{"formula": "single Ti adatom at a close-packed step of fcc Co(100)", "xc": "transition-state theory on RPBE", "remark": "the same calculation in r2SCAN+rVV10 missed its lab check on barriers", "terrace hopping rate per path at 25 °C [s⁻¹]": 1.7e+06, "terrace hopping rate per path at 100 °C [s⁻¹]": 2.9e+07, "terrace hopping rate per path at 250 °C [s⁻¹]": 7.4e+08, "terrace hopping rate per path at 400 °C [s⁻¹]": 4.4e+09}